Computed values

Crystal & Space group & Case & experiment & Functional & Computed band gap [eV] \\
\hline
ordered AlAs$_{0.75}$P$_{0.25}$ & P3m1 & - & - & HSE06@PBE & 2.35 \\
defect chalcopyrite Ga$_2$CdSe$_4$ & I$\bar{4}$ & ε$_{biax}$ = +4.5% in the (001) plane & unstrained Ga2CdSe4 (defect chalcopyrite, I-4): band gap = 2.43 eV (298 K) & HSE & 2.16 \\
NbLaSe$_6$ & - & freestanding sheet & - & GGA-PBE & 0.00 \\
TiSrO$_3$ & P4mm & - & TiSrO3 (perovskite): band gap = 3.2 eV (approximate value) & HSE & 3.30 \\